Calculated properties

| crystal | symmetry | functional | remark | calculated E$_{g}$ [eV] | experiment |
|---|---|---|---|---|---|
| DyNiIn intermetallic | P-62m, no. 189 | r2SCAN | 4f levels left out | 0.00 | - |
| thallium barium fluoride (Tl$_{2}$BaF$_{4}$) | I4/mmm, no. 139 | DD-RSH-CAM with spin-orbit coupling | - | 4.83 | - |
| Sr3La4O9 | P-3m1 | r2SCAN | - | 4.09 | - |
| cubic BiAuCa | - | r2SCAN+rVV10 | - | 0.00 | - |
| rock salt ThC | Fm-3m, no. 225 | HSE06 | - | 0.00 | band gap = 0 eV (a metal, no gap) |
| Ba$_{2}$Br$_{4}$·H$_{2}$O | Pmm2, no. 25 | DD-r2SCANH with spin-orbit coupling | - | 6.85 | - |
| Cs5Ca2Sn2Cl13 | I4mm | HSE06 | - | 1.59 | - |
| Na2(NO3)I | P2/c | GW (G₀W₀@r2SCAN) | - | 5.92 | - |